DFT results

## InGaZnO₄ (amorphous), O atom (bonded to 1 In, 2 Ga and 1 Zn; 2.88 Å from the defect) at an O vacancy holding one H (charge +1; as H on metal; the missing O was bonded to 2 In, 1 Ga and 1 Zn; nearest metals In at 2.0 Å, Zn at 2.1 Å, Ga at 2.2 Å, In at 2.8 Å and Zn at 3.2 Å)
r2SCAN meta-GGA results
remark: such values missed their lab check; a learned potential made the glass
¹⁷O quadrupolar coupling constant C_Q: -2.75 MHz
electric-field-gradient (EFG) asymmetry η: 0.76

## Ga₂O₃ (amorphous), O atom (bonded to 4 Ga; 3.62 Å from the defect) at interstitial H (charge -1; as H on metal; nearest metals Ga at 1.6 Å, Ga at 2.8 Å, Ga at 2.9 Å, Ga at 3.0 Å and Ga at 3.2 Å)
HSE06 on r²SCAN geometries results
remark: such values missed their lab check; a learned potential made the glass; usually not the lowest form at this charge
¹⁷O quadrupolar coupling constant C_Q: -2.55 MHz